DFT results

DFT (r2SCAN) gives an O atom (bonded to 3 In; to 3 In and 1 Zn without the defect; 2.70 Å from the defect) at an O vacancy (charge +2; the missing O was bonded to 3 In and 1 Zn; nearest metals In at 2.2 Å, In at 2.4 Å, In at 2.8 Å, In at 3.3 Å and Zn at 3.5 Å) in low-density non-crystalline InGaZnO4 (mass density 5.53 g/cm³) (remark: such values missed their lab check; a learned potential made the glass; includes a lasting rearrangement of the glass) a ¹⁷O quadrupole coupling constant (C_Q) of 5.37 MHz and a quadrupole asymmetry parameter η of 0.47.
optB88-vdW//rev-vdW-DF2 predicts that the decomposition RhH(PF3)2* → Rh(PF3)2* + H* over MnP-structured RhSi (011), Si termination, axes b < a < c (remark: the same calculation in rev-vdW-DF2 missed its lab check) has an activation energy from the adsorbed reactant of 0.42 eV.
r2SCAN+rVV10 gives the reaction Hf(NMe2)4 → HfC8H24N4(H)* (in which the surface's O-H bond parts, with what it took from the surface in brackets; Hf(NMe2)4 = tetrakis(dimethylamido)hafnium) at a full inhibitor layer of 3-hexyne (bound by hexyne + H* → C6H11*; 2.5 per nm²), less one molecule per cell, on a-HfO2 slab with 6.7 surface OH per nm² (surface cell area 1.19 nm²) (remark: an unconfirmed saddle; one patch of a glass that a learned potential made) a reacting N-H distance at the transition state of 1.30 Å and a reacting O-H distance at the transition state of 1.22 Å.
HSE06-D3(BJ)//r2SCAN+rVV10 gives the reaction Si2H5* → SiH2* + SiH3* (decomposition of an adsorbed fragment; the group's SiH3 moves to a surface Si atom that is three or more bonds from its site, and its Si atom bonds to a surface Si atom that is bonded to its site) at neighbouring atoms of two dimers in one row (Si-Si2H5 and Si-H) on otherwise clean Si(001)-2×1 (2.36 nm² cell) (remark: not checked against measurements; a bare dimer is flat rather than buckled in some state; its electronic state is in doubt) a reaction energy into the product at the optimal site identified of -1.02 eV.
PBE0-D3(BJ)/SMD//B3LYP-D4 with 12 explicit outer waters gives the aqueous equilibrium [Ce(H2O)9]⁴⁺ + C4H4O6²⁻ ⇌ [Ce(C4H4O6)(H2O)6]²⁺ + 3 H2O (ligand, in any protonation state: L-tartrate) (remark: the same calculation in ωB97M-V/SMD missed its lab check; the method's mean absolute error on like measurements is 2.2 log units) a log K for binding at 25 °C of 16.3.
r2SCAN+rVV10 predicts that a gain peak (mostly the O-H stretch of weakly hydrogen-bonded OH bonded to Si; the lower in wavenumber of 2 such) in the infrared difference spectrum (after less before, reacting groups only, field normal to the surface, 20 cm-1 line width) of the step O-H* + SiMe3Cl → O-SiMe2Cl* + CH4 on (101)-oriented alpha-cristobalite SiO2 with 4.9 Q3 Si-OH surface sites per nm² (1.6 nm² surface cell) (remark: not checked against measurements; the product may have lower forms) has an IR band strength gained per cell, quoted for a single line with the same peak height of 55 km/mol.
ωB97X-D3(BJ) gives gaseous ZnF(NH2) (name: amidofluorozinc) a R_Zn–F of 1.751 Å, a R_Zn–N of 1.806 Å and a ∠F–Zn–N of 176 °.
r2SCAN-D4//ωB97X-D3(BJ) gives the gas-phase DEA channel OAc + e⁻ → CO2⁻ + CH3 (parent molecule: the neutral radical of the acetato ligand) (remark: not checked against measurements) a reaction threshold energy from thermochemistry at 0 K of -0.06 eV.